formula; symmetry; system; functional; remark; result
monoclinic HfO2; P2_1/c; Si incorporated on the Hf sublattice next to Y incorporated on the Hf sublattice (Si_{Hf}–Y_{Hf}), charge state 0, total spin 1/2, approximate point group C1; DD-PBE0 on HSE06 geometries; a lower, rearranged state exists; "net spin on all the Hf atoms -0.02 electrons; net spin on all the O atoms 1.02 electrons; net spin on all the Si atoms 0.00 electrons; net spin on all the Y atoms 0.00 electrons"
HfZrO4; Pc; Pt incorporated on the Hf sublattice (Pt_{Hf}), polar o-phase, (001) planes stacked Hf/Zr/Hf/Zr, q = -3, spin state S = 1/2, local symmetry ~C1; PBEsol on HSE06 geometries; this charge is never the stable one; "net spin on all the Hf atoms 0.01 electrons; net spin on all the O atoms 0.36 electrons; net spin on all the Pt atoms 0.59 electrons; net spin on all the Zr atoms 0.04 electrons"
HfSiO4; I4_1/amd; Ti incorporated on the Hf sublattice (Ti_{Hf}), -2 charge state, spin-1, near-Cs symmetry; r²SCAN on HSE06 geometries; -; "net spin on all the Hf atoms 0.06 electrons; net spin on all the O atoms 0.22 electrons; net spin on all the Si atoms 0.02 electrons; net spin on all the Ti atoms 1.69 electrons"